{"compound": "hydroxylated hexagonal La2O3(0001), with 10.0 OH per nm²", "system": "reaction O-H* + Ta(NMe2)5 → O-Ta(NMe2)4* + HNMe2 (first ligand exchange), 1.20 nm² cell", "method": "r2SCAN+rVV10", "length of the new Ta-O bond in the product [Å]": 1.85}